First-principles data

crystal, space group, system, theory, IP [eV]
Te3SeO8 (100) surface, "P-1, No. 2", "O-terminated, with O and Te beneath, from the bulk band edges", HSE06, 7.07